First-principles data

r2SCAN+rVV10//rev-vdW-DF2 run on Hf(HN(CH3)2)CpN adsorbed on Hf/N-terminated HfN(100) (remark: the same calculation in rev-vdW-DF2 missed its lab check) finished: formation energy (against Hf(s), CH4(g), NH3(g) and H2(g)) = 5.43 eV
r2SCAN run on monoclinic HfO2 [P21/c], Sn on Hf's site next to Zr on Hf's site, charge 0 (remark: such values missed their lab check, which had only other elements) finished: initial-state Hf 4f binding-energy shift from the perfect crystal (one atom 2.8 Å from the defect's centre) = -0.09 eV, initial-state Hf 4f binding-energy shift from the perfect crystal (one atom 3.1 Å from the defect's centre) = -0.04 eV, initial-state Hf 4f binding-energy shift from the perfect crystal (one atom 4.6 Å from the defect's centre) = -0.07 eV
rev-vdW-DF2 run on N₂H₄ on Rh(211) precovered with C5HF6O2 (hfac) at 1.7 per nm², 1.78 nm² cell, hfac: hexafluoroacetylacetonate (remark: this method missed its lab check on clean surfaces; the layer rearranges into a higher form than its reference, and a lower one may exist; the layer has a lower arrangement that the search missed; the search may have missed a lower arrangement of the layer; the clean surface's cell may differ in width) finished: change in adsorption energy from the clean surface (positive if weaker) = -0.61 eV
HSE06-D3(BJ)//r2SCAN+rVV10 run on ZnF2(101), reaction Zn* + 2 F* + 2 Hhfac(g) → Zn vacancy + Zn(hfac)2(g) + 2 HF(g) at a top Zn atom (originally bonded to 5 F), 1.32 nm² cell (remark: r2SCAN+rVV10 missed its lab check on which materials etch; a structure isn't fully relaxed) finished: overall reaction energy per atom removed = 2.18 eV
HSE06 at r2SCAN's lattice run on wurtzite GaN [P63mc], P on N's site next to a vacancy of Ga, charge -3, Cs symmetry, local vibrational mode: the 3rd highest of 3, in a phonon gap (remark: its lab check passed, but had no case like this) finished: harmonic wavenumber = 399 cm-1
ωB97M-V//r2SCAN+rVV10 run on AlF₃/α-AlF₃(011̄2) with one AlF₃ unit added, reaction Al(THF)* + THF(g) → Al(THF)2* at the added Al atom (originally bonded to 5 F), surface unit cell of 1.92 nm² (remark: not checked against measurements; a state may be metastable) finished: reaction energy of the ligand's uptake = -1.63 eV
HSE06+D3(BJ)//r2SCAN+rVV10 run on cluster of 2 magnesium atoms on a silanized, (101)-oriented α-cristobalite SiO₂ substrate with 2.4 trimethylsilyloxy and 2.4 OH groups per square nanometre, most stable structure located, not reacted with the substrate (remark: the same calculation in r2SCAN+rVV10 missed its lab check; an atom lies within the surface; includes the cost of raising sunken adatoms to the surface) finished: binding energy per atom against isolated adatoms (positive if bound) = -0.03 eV, energy to detach one atom as an isolated adatom = -0.05 eV
r2SCAN molecular dynamics run on ML WS₂, one impact of a neutral 25 eV Ar atom, incident perpendicular to a 0 K slab, targeted 0.1 Å from the middle of the widest opening between the top atoms, undeflected path passing 1.73 Å from one top S atom and 1.87 Å from another, depths positive below and negative above the uppermost host atom (remark: one trajectory, not a mean) finished: kinetic energy of the slab (at 80.7 fs) = 4.67 eV, kinetic energy of the slab (at 164.4 fs) = 7.44 eV, kinetic energy of the slab (at 195.8 fs) = 6.69 eV, kinetic energy of the slab (at 204.8 fs) = 6.20 eV, kinetic energy of the slab (at 222.1 fs) = 7.95 eV, kinetic energy of the slab (at 265.1 fs) = 6.18 eV
ωB97M-V/SMD//B3LYP-D4 run on Ge-Si bond oxidation by H₂O₂ + F⁻ (aqueous, SiGe cluster model GeH(OH)₂-SiH₃), microsolvated by 3 additional waters, 1 M etchant with its components preassociated, oxidation via a stepwise route (remark: this method missed its lab check) finished: electronic energy of the fifth transition state relative to the separated reactants (Ge-O forms, O-O breaks and 2 H transfers) = 16.2 kJ/mol, electronic energy of the product complex relative to the separated reactants = -509.4 kJ/mol
HSE06 run on O vacancy near the interface of monoclinic ZrO₂ with its (001) face on amorphous SiO₂, 0.8 Å from interface 2 on the m-ZrO₂ side, 2-fold Zr-coordinated site (remark: one site in one model) finished: net spin moment (charge state -1) = 1 μB, shortest distance across the vacancy, Zr-Zr (charge state -1) = 3.18 Å, largest Hirshfeld spin of one atom, on Zr (charge state -1) = 0.54 μB
r2SCAN+rVV10 run on shorted MIM capacitor with a wurtzite Al₀.₆₇Sc₀.₃₃N(0001) dielectric and Pt(111) electrodes, 8 cation planes thick, ordered alloy with zigzag chains of the rarer cation, fcc Pt strained to fit the film, abrupt single-domain model, with Mo in place of the metal of the electrode's first plane at its top interface, polarized away from the top interface, planes counted from the interface that the polarization points away from (remark: not checked against measurements; an electrode reconstructed) finished: out-of-plane polar cation-anion offset in cation plane 7 = 0.55 Å, out-of-plane polar cation-anion offset in cation plane 8 = 0.60 Å
ωB97M-V/SMD//B3LYP-D4 with 12 explicit outer waters run on the aqueous equilibrium [Ce(C6H5O7)(H2O)5]⁺ ⇌ [Ce(C6H5O7)(OH)(H2O)4] + H⁺, ligand, in any protonation state: citrate (remark: this method missed its lab check; the method's mean absolute error on like measurements is 1.6 log units) finished: pKa at 25 °C = 8.1, standard Gibbs energy of reaction at 25 °C = 46.2 kJ/mol
HISS run on (V_O + F) complex near the interface of a HfO₂/SiO₂ stack on a Si(001) substrate, in amorphous SiO₂, 0.1 Å from interface 1, where the upper (001) face of Si meets SiO₂ (remark: one site in one model; a metastable level in HSE06; the same calculation in HSE06 missed its lab check) finished: transition level above valence band of Si (+1/0) = 1.17 eV, transition level above valence band of Si (0/-1) = 1.20 eV
r2SCAN run on amorphous In-Ga-Zn-O (In:Ga:Zn = 2:1:1), O atom (bonded to 2 In and 1 Ga; to 3 In and 1 Ga without the defect; 2.68 Å from the defect) at an O vacancy holding two H (charge +2; as one H on metal and a hydroxyl; the missing O was bonded to 1 In, 2 Ga and 1 Zn; nearest metals Ga at 1.7 Å, Zn at 2.0 Å, In at 2.2 Å, Ga at 2.9 Å and In at 3.8 Å) (remark: not checked against measurements; a learned potential made the glass; without the cell's charged background, about 0.2 eV higher per unit of positive charge; with the core hole its sign may differ) finished: initial-state O 1s binding-energy shift (relative to its element's mean in the defect-free film) = 0.17 eV, initial-state O 1s binding-energy shift (relative to the same atom without the defect) = 0.18 eV
r2SCAN run on layered hexagonal AlN alloyed with Mg and Hf (16.7% and 16.7% of the cation sublattice, respectively), flat layers imposed, epitaxially strained to the (0001) plane of the wurtzite phase at +1% biaxial strain, single Al₃₂Mg₈Hf₈N₄₈ SQS (remark: not checked against measurements) finished: lattice constant a = 3.272 Å, lattice constant c = 4.477 Å
r2SCAN run on amorphous In-Ga-O with In:Ga = 1:1, O atom (bonded to 3 In and 1 Ga; 3.31 Å from the defect) at an O vacancy holding one H (charge -1; as H on metal; the missing O was bonded to 2 In and 2 Ga; nearest metals Ga at 1.9 Å, In at 2.1 Å, In at 2.2 Å, Ga at 2.3 Å and Ga at 3.6 Å) (remark: such values missed their lab check; a learned potential made the glass; metals trap two of the electrons, and in HSE06 such forms are almost never as stable as charge +1) finished: quadrupole coupling C_Q of ¹⁷O = -2.02 MHz, field-gradient asymmetry η = 0.49